Within PET-MAD, on structures that it relaxed and DFT didn't, the Sc3SiB6(001) surface (Pmma) (remark: on (001), nearest to Si) is found to have an activation energy for dissociative chemisorption of H2O(g) (ML potential energies and geometries) of 0.28 eV, a dissociation barrier of adsorbed H2O (MLIP, on MLIP-relaxed structures) of 0.82 eV and a transition-state energy for H2O dissociation (MLIP energies and geometries) of 0.28 eV. A (0001) slab of yttrium cadmium gallium germanide Y2CdGa3Ge (P-3m1) was studied in r2SCAN meta-GGA, where its surface energy equals 0.70 J/m2. Within r2SCAN meta-GGA, the calcium tungsten nitride CaWN2 (P2_1/m) is found to have a ρ of 9.08 g/cm^3, a decomposition energy ΔE_d (compound minus competing phases) of 165 meV atom⁻¹, an atomization energy per atom of 5.84 eV per atom and a density of states at the Fermi level of 0.17 per eV per atom. ScTaAl2 (I4/mmm) was studied in r2SCAN meta-GGA, where its calculated E_gap equals 0.00 eV. Within r2SCAN meta-GGA, Ti4Ag2Au3C3 (P63/mmc) is found to have a total magnetic moment per atom of 0.00 μ_B/atom. Within r2SCAN meta-GGA, Nb2FeAl3 (P63/mmc) is found to have a ρ of 5.91 g/cm^3, a decomposition energy ΔE_d (compound minus competing phases) of -30 meV atom⁻¹, an atomization energy per atom of 5.13 eV per atom and a density of states at the Fermi level of 0.34 per eV per atom. Within r2SCAN meta-GGA, the sodium cadmium phosphide NaCdP (Pnma) is found to have a shear modulus of elasticity of 27 GPa and a modulus of elasticity of 68 GPa. Within r2SCAN meta-GGA, Sc8BaAs2Se8 (P2/m) is found to have a bulk elastic modulus of 64 GPa. the lead nickel sulfide Pb15NiS32 (I4) was studied in HSE06 hybrid DFT, where its ρ equals 6.09 g/cm^3 and its decomposition energy ΔE_d (compound minus competing phases) equals 80 meV atom⁻¹. BiIrS (P213) was studied in r2SCAN meta-GGA, where its optical dielectric constant calculated with r2SCAN equals 19.35. Within RPBE, a (101) slab of Mg-Cu-Zn compound MgCuZn (Imma) is found to have a chlorine adsorption energy calculated with the RPBE functional of -1.27 eV, an OH adsorption energy (RPBE) of -0.72 eV and a ΔE_Cl* − ΔE_OH* from RPBE of -0.55 eV. the zinc palladium oxide Zn38PdO40 (P3m1) was studied in HSE06 hybrid DFT, where its total magnetic moment per atom equals 0.00 μ_B/atom.